When the fluorite CoSi₂ Σ11 (113)[11̄0] symmetric tilt boundary with B replacing Si (1.07 solute atoms per nm²) is calculated with PBEsol (remark: not checked against measurements), the ΔE_seg, most stable site, referenced to the like site in bulk CoSi₂ (negative for binding) is -1.24 eV.